Computed values

Within PBEsol Born-Oppenheimer dynamics with relativistic knock-on kinematics, the Cd primary knock-on atom in AlAs is found to have a min. incident e⁻ energy for displacement of 252 keV.

Within VASP (LDA), the Sn recoil in GaN under −2% strain is found to have a min. incident e⁻ energy for displacement of 972 keV, a vacancy–interstitial pair formation energy of 14.2 eV, an energy barrier for return of 0.417 eV and a relaxation volume ΔV per pair of 17.5 Å3.

Within PBEsol Born-Oppenheimer dynamics with relativistic knock-on kinematics, the Tl recoil in GaAs under +2% strain is found to have a min. incident e⁻ energy for displacement of 477 keV.

Within PBEsol Born-Oppenheimer dynamics with relativistic knock-on kinematics, the Cd recoil in GaP under −2.2% strain is found to have a min. incident e⁻ energy for displacement of 310 keV.

the In primary knock-on atom in InP was studied in VASP (LDA), where its min. incident e⁻ energy for displacement equals 380 keV, its vacancy–interstitial pair formation energy equals 4.60 eV, its energy barrier for return equals 0.534 eV and its relaxation volume ΔV per pair equals -8.39 Å3.

Within PBEsol Born-Oppenheimer dynamics with relativistic knock-on kinematics, Tl knocked out of GaSb at +1% strain is found to have a min. incident e⁻ energy for displacement of 408 keV.